DFT results

trigonal NiCu$_{3}$Ag$_{2}$ [P-3m1, no. 164], uniaxially strained by +2% along [0001], zero transverse strain by hybrid DFT (HSE06) (remark: without LO-TO splitting) → highest optical phonon frequency at Γ 238 cm⁻¹
Ga3AlBi3As [Pm] by DFT (PBEsol) → E$_{f}$ 0.01 eV per atom
tetragonal LiRuBr$_{4}$ [I-4, no. 82] by r2SCAN+rVV10 (remark: doubtful: a missing or small moment may come from starting with too little spin, or none) → theoretical E$_{gap}$ 0.60 eV
triclinic Ta$_{2}$VRu$_{3}$Co$_{3}$Pt$_{3}$ [P-1, no. 2] by DFT (r2SCAN) → theoretical E$_{gap}$ 0.00 eV
tetragonal CuInGeO$_{4}$ [I-4, no. 82] by PBEsol+U → density of electronic states g(E) within roughly 0.2 eV on either side of the Fermi level 0.553 states/eV per atom
Rh2MgIn [P4/mmm] by hybrid DFT (HSE06) → E$_{f}$ -0.71 eV per atom
triclinic Hg$_{2}$I$_{4}$BrCl [P1, no. 1] by SCAN+rVV10 → theoretical E$_{gap}$ 2.01 eV
SnPb3S3Se [R3m] by DFT (PBEsol) → min. optical phonon freq. at Γ (imag. as negative) 35.88 cm⁻¹
RbCsIn2Se4 [P-6m2], on the lattice of RbCsSc2Se4 by hybrid DFT (HSE06) → theoretical E$_{gap}$ 2.15 eV
Al6PAs3Sb2 [P3m1] by DFT-LDA → theoretical E$_{gap}$ 0.38 eV
rhombohedral SnSi$_{3}$ [R-3m, no. 166], +3% isotropic strain within the (0001) plane by DFT (r2SCAN) (remark: without LO-TO splitting) → highest optical phonon frequency at Γ 481 cm⁻¹
rhombohedral Fr$_{2}$BaPbF$_{6}$ [R3, no. 146] by r2SCAN+SOC → cell volume per atom 24.0 A^3/atom